Computed values

rev-vdW-DF2 gives the reaction RuO(EtCp)* → RuO* + (EtCp)* on Ru(10-15) (remark: this method puts whole depositions too far uphill) a ΔE_r (each adsorbed species calculated separately) of -0.39 eV. optB88-vdW//r2SCAN+rVV10 predicts that the reaction MoCl5 → MoCl4* + Cl* at a full inhibitor layer of 1,2,4-triazole (bound by triazole → C2H3N3*; 2.6 per nm²) on clean (110) facet of Mo (supercell area of 1.54 nm²) (remark: not checked against measurements) has an energy of the adsorbed products relative to the separated reactants of -3.49 eV.